DFT results

compound & symmetry & case & functional & remark & result \\
\hline
GaAl$_{5}$N$_{6}$ & R3 & - & SevenNet-l3i5 (machine-learned potential) & - & isotropic shear modulus μ (Hill approximation) 111.2 GPa; E$_{Hill}$ 279.6 GPa; second-order elastic constant C$_{11}$ 352.0 GPa; second-order elastic constant C$_{12}$ 132.4 GPa; second-order elastic constant C$_{13}$ 100.3 GPa; second-order elastic constant C$_{33}$ 355.6 GPa \\
Mn$_{7}$FeNi$_{8}$ & Fmmm & under uniaxial strain of +0.5% in the [100] direction & PBE & - & V/N 12 A^3/atom \\
ordered Hf$_{0.375}$Ti$_{0.625}$Si & Pm & (001) plane strained biaxially by +1.5%, remaining dimensions unchanged & PBE & doubtful: the average over energy may be far from the value at the Fermi level itself, and can even change the other way & N(E) within ~0.4 eV of E$_{F}$ 0.412 states/eV per atom \\
CoCu & P-3m1 & - & EAM (force field) & - & isotropic shear modulus μ (Hill approximation) 57.63 GPa; E$_{Hill}$ 152.5 GPa; second-order elastic constant C$_{11}$ 233.2 GPa; second-order elastic constant C$_{12}$ 124.0 GPa; second-order elastic constant C$_{13}$ 77.59 GPa; second-order elastic constant C$_{33}$ 269.7 GPa \\
TiSnS4 & - & sheet, +2% biaxial strain in its plane & PBEsol & - & E$_{vac}$ − E$_{VBM}$ 6.8 eV \\
ZrGeN2 & P4/mmm & - & PBEsol & - & ρ 6.743 g/cm³; average nearest-neighbor distance 2.265 angstrom; lattice parameter along the a axis 3.204 angstrom; unit-cell edge length c 4.604 angstrom; avg. NN distance at the Ge site (6 neighbors) 2.278 angstrom \\
MnRhCd$_{2}$ & Fm-3m & - & TPSS & - & N(E) within ~0.2 eV of E$_{F}$ 0.641 states/eV per atom; Fermi velocity averaged over the Fermi surface 5.158 10⁵ m/s; spin polarization ratio near the Fermi energy -25.79 %; maximum atom-resolved spin moment 4.039 μB \\
SiGe & Cm & - & PET-MAD-S 1.6 (machine-learned potential) & - & formation energy per atom 0.0 eV atom⁻¹ \\
Ti2V2Si3Ge & Pm & +2.4% uniaxial strain along [100], other dimensions held & rSCAN & - & calculated band-gap energy 0.0 eV \\
ordered Ta$_{0.5}$Nb$_{0.5}$P & Pmm2 & - & PBE & - & lattice parameter along the a axis 3.325 angstrom; b lattice parameter 3.336 angstrom; unit-cell edge length c 5.758 angstrom; ρ 8.731 g/cm³; average nearest-neighbor distance 2.542 angstrom; shortest Ta–X distance (X in the first shell) 2.541 angstrom \\
ordered InP$_{0.4}$Sb$_{0.6}$ & R3m & - & PBEsol & - & formation energy per atom -0.1 eV atom⁻¹ \\
In3Al5P8 & Cm & - & BLYP+D3 & doubtful & conduction-band effective mass 0.37 m₀ \\